DFT results

Si2Cl6 adsorbed on fluorinated anatase TiO2(101), with 5.2 terminal F and 5.2 bridging F per nm², coverage 0.86 per nm², intact | r2SCAN+rVV10 | minimum nonbonded Si(ads)···F(surf) distance 3.07 Å | largest Si-Si bond length change upon adsorption 0.036 Å | largest adsorption-induced change in Si-Cl bond length 0.007 Å